BaNb4O6 (P4/mmm), r2SCAN structure / r2SCAN + Boltzmann transport with a constant relaxation time (remark: this method missed its lab check on Hall coefficients for a constant mean free path) / initial slope dρ_H/dB of the ordinary Hall resistivity for B ∥ a at 295 K (negative if electron-like): -3.01 ×10⁻¹⁰ m³/C / low-field ordinary Hall coeff. (295 K, B ∥ c, n-type negative): -0.246 ×10⁻¹⁰ m³/C / low-field ordinary Hall constant at 295 K, averaged over field directions (positive if hole-like): -2.09 ×10⁻¹⁰ m³/C
BaCu2Ga (R-3m), r2SCAN structure / r2SCAN + Boltzmann transport with a constant relaxation time (remark: this method missed its lab check on Hall coefficients for a constant mean free path; so anisotropic that a polycrystal's value can lie far from the mean) / initial slope dρ_H/dB of the ordinary Hall resistivity for B ∥ a at 295 K (negative if electron-like): 0.356 ×10⁻¹⁰ m³/C / low-field ordinary Hall coeff. (295 K, B ∥ c, n-type negative): 2.30 ×10⁻¹⁰ m³/C / low-field ordinary Hall constant at 295 K, averaged over field directions (positive if hole-like): 1.00 ×10⁻¹⁰ m³/C
Li3Tl (Fm-3m), r2SCAN structure / PBEsol + Boltzmann transport with a constant relaxation time (remark: the same calculation in r2SCAN missed its lab check on Hall coefficients for a constant mean free path) / low-field Hall coefficient R_0 at T = 295 K: 1.15 ×10⁻¹⁰ m³/C
ScPtGe (Pnma), r2SCAN structure, axes b < a < c / PBEsol + Boltzmann transport with a constant mean free path (remark: the same calculation in r2SCAN missed its lab check; so anisotropic that a polycrystal's value can lie far from the mean) / initial slope dρ_H/dB of the ordinary Hall resistivity for B ∥ a at 295 K (negative if electron-like): 3.12 ×10⁻¹⁰ m³/C / 295 K ordinary Hall coeff. (low field, B along b, − for electrons, + for holes): 1.75 ×10⁻¹⁰ m³/C / low-field ordinary Hall coeff. (295 K, B ∥ c, n-type negative): 2.11 ×10⁻¹⁰ m³/C / low-field ordinary Hall constant at 295 K, averaged over field directions (positive if hole-like): 2.33 ×10⁻¹⁰ m³/C